First-principles data

crystal  case  method  remark  result
RhH(PF3)2* → Rh(PF3)2* + H* on Rh(111)  -  RPBE//rev-vdW-DF2  this method puts whole depositions too far uphill; a bond is so stretched that an adsorbate may be little more than its pieces; a ligand is bound by another atom than usual  reaction energy at infinite separation of the adsorbed species -0.09 eV
initially bare amorphous Al2O3 slab with 2.7 O/nm² removed and 2 F added in place of each  reaction O(surface) + 2 HF(g) → 2 F(surface) + H2O(g), 1.11 nm² cell  (RPA+rSE)@PBEsol//r²SCAN+rVV10  not checked against measurements; a rebuilt layer, which a real surface needn't reach; one patch of a glass that a learned potential made; the slab may be too thin  average reaction energy from zero to this coverage -2.48 eV
reaction Nb(N(CH3)2)5(g) + Si2H6(g) → NbSi2(s) + 5 CH3NCH2(g) + 11/2 H2(g)  -  ωB97M(2) with measured sublimation enthalpies and rev-vdW-DF2's formation energy of the solid  the same calculation in ωB97M-V missed its lab check  enthalpy change of the reaction at 298 K 3.34 eV
decomposition of adsorbed Mo(N(CH3)2)4 to adsorbed Mo(CH3NCH2)(N(CH3)2)3 and adsorbed H on molybdenum (110) precovered with 24.0 boron atoms per square nanometer  1.75 nm² cell  RPBE//rev-vdW-DF2  the search may have missed a lower arrangement of the layer  transition-state energy relative to the adsorbed reactant 0.94 eV; reverse reaction barrier with respect to separately adsorbed products 2.05 eV; saddle-point energy with respect to the gaseous reactant -0.04 eV
one He atom on free-standing graphene with a single C vacancy  -  transition-state theory on HSE06-D3(BJ) on r²SCAN+rVV10 geometries  not checked against measurements; assumes that the spin changes freely; rough, by a factor of ten or more; no tunnelling  log10 of the permeation rate per pore in s⁻¹ from the gas at 1 bar and 25 °C -53.1; log10 of the permeation rate per pore in s⁻¹ from the gas at 1 bar and 400 °C -19.9
w-aluminum nitride  N_i–N_i complex, charge 0  r2SCAN  such values missed their lab check  ΔEB(N 1s) w.r.t. perfect bulk (initial-state approx., 1 atom, 2.9 Å from defect center) -0.47 eV; ΔEB(N 1s) w.r.t. perfect bulk (initial-state approx., 1 atom, 3.1 Å from defect center) 0.28 eV; ΔEB(N 1s) w.r.t. perfect bulk (initial-state approx., 1 atom, 3.2 Å from defect center) -0.25 eV
the gas-phase reaction Al(CH3CH(CH2)CH3)3 → AlH(CH3CH(CH2)CH3)2 + CH3C(CH2)CH3  -  ωB97M-V//PBE0-D3(BJ)  this method missed its lab check  298 K enthalpy of reaction 107.8 kJ mol⁻¹
dried non-crystalline SiO2 featuring exposed, strained Si sites and free OH groups at an areal density of 1.4 nm⁻²  reaction O-H* + HfCl4 → O-HfCl3* + HCl, 1.45 nm² cell  optB88-vdW//r²SCAN+rVV10  r2SCAN+rVV10 missed its lab check on barriers; a lower path may exist; one patch of a glass that a learned potential made; the slab has a lower form  transition-state energy relative to the adsorbed state 0.83 eV; energy of the transition state with respect to the separated reactants -0.43 eV
interfacial hydrogen interstitial in coincidence-matched RuAl(110)/Ti(0001)  one solute atom per 1.26 nm², matched at 10:18 surface cells, rotated by 5.3°, Ti strained by -2.2% and -4.2%  r2SCAN  not checked against measurements; an idealized interface, with no sites tried inside the Ti  ground-state-site segregation energy from an interstitial site in bulk RuAl (negative if energetically favourable) -0.84 eV
4H-SiC(11-20)/SiO2 interface structure  O atom (bonded to 2 Si at 1.62 to 1.63 Å with an angle of 139°; 3.2 Å from the defect's centre; 3.5 Å into the amorphous SiO2 from the interface) at interstitial C (charge -1; spin moment 1 μB; 4.5 Å into the amorphous SiO2 from the interface) in a stack  HSE06 ΔSCF  atoms' shifts narrowly missed their lab check; one small model of the interface; the mean of any spin-split line  EB − ⟨EB⟩ for O 1s (average taken inside the amorphous SiO2 without the defect) -0.23 eV
amorphous InGaZnO_x (In/Ga/Zn molar ratio 5/1/3)  In atom (neighbours O at 2.08, 2.09, 2.15 and 2.32 Å; nearest metal Zn at 3.01 Å; 2.03 Å from the defect) with the most spin in its sphere at an O vacancy (charge +1; the missing O was bonded to 4 In; nearest metals In at 2.0 Å, In at 2.4 Å, In at 2.6 Å, In at 2.6 Å and Zn at 3.3 Å)  LAK on r²SCAN geometries  not checked against measurements; a learned potential made the glass; it may ionize in a larger cell; the isotropic part lacks core polarization  ¹¹⁵In isotropic hyperfine coupling constant 3775 MHz; smallest-magnitude principal value of the ¹¹⁵In hyperfine tensor 3691 MHz; A_mid(¹¹⁵In) (hyperfine principal value of intermediate magnitude) 3694 MHz; principal ¹¹⁵In hyperfine coupling constant of greatest magnitude 3941 MHz
step AlH3(ad) + [Co(tmeda)Cl2](ad) → AlH3Cl(ad) + [Co(tmeda)Cl](ad) at the Al/Co-terminated (110) face of CoAl  tmeda: tetramethylethylenediamine  harmonic transition-state theory on RPBE//rev-vdW-DF2  only an estimate, as no saddle converged; further bonds break past the saddle  common logarithm of the rate constant of the back reaction in s⁻¹ per site, at 300 °C and unit coverages 3.6
O vacancy near the interface of SiO2 on Si3N4  0.2 Å into the amorphous Si3N4 from interface 1, at a site bonded to 2 Si  HISS  one site in one model; shallow levels aren't counted; the carrier is trapped on other atoms nearby; the defect moves or rebonds away from this site  stable charge state at the VBM of amorphous Si3N4 2 e; thermodynamically stable charge state for EF at the a-Si3N4 CBM -1 e
amorphous In-Ga-Zn oxide (In:Ga:Zn = 1:1:2)  O atom (bonded to 2 In, 1 Ga and 1 Zn at 1.84 to 2.22 Å), defect-free, quenched sample 1  r²SCAN with semicore states  such values missed their lab check; a learned potential made the glass  electric quadrupole coupling constant C_Q of the O-17 nucleus -3.64 MHz
interstitial N at the coincidence interface of tetragonal MoSi2(110) with Si-terminated 3C-SiC(111)  one solute atom per 0.71 nm², matched at 4:9 surface cells, rotated by 0.1°, SiC strained by -2% and -2.3%  PBEsol  the same calculation in r2SCAN missed its lab check; an idealized interface, with no sites tried inside the SiC; includes a transfer of charge that parted faces wouldn't have  ΔW_sep per solute atom (Rice-Wang), solute on the SiC fracture surface, negative for embrittlement -0.43 eV
MnCl2 (10-14)  reaction Mn(acac)* + Cl* → Mn vacancy + MnCl(acac)(g) at a top Mn atom (originally bonded to 5 Cl), 1.58 nm² cell  r²SCAN+rVV10  not checked against measurements  energy required for desorption of the etch product 2.48 eV